Crystal	System	Theory	Remark	BE(Si 2p3/2) relative to E$_{vac}$ of the surface prior to adsorption (single-line experimental calibration) [eV]	Si 2p3/2 relative binding energy (substrate line set to zero) [eV]	Si 2p3/2 BE shift from the substrate line (initial-state part only) [eV]	Relaxation contribution to the Si 2p3/2 chemical shift with respect to the substrate peak [eV]
Si(100)-(2×1) with two Cl atoms per dimer, one at each end	surface Si atom (bonded to 3 Si, and to C of the adsorbate; 1.9 Å below the adsorbate-free surface's top heavy atom) beside reacted InMe3 (split into C2H6ClIn (with Cl from the slab, with no bond to the surface) and CH3 (on Si)), surface concentration Γ = 0.85 nm⁻²	r²SCAN ΔSCF on r²SCAN+rVV10 geometries	its lab check passed, but had no case like this; other products may be lower	105.13	0.20	-0.01	0.21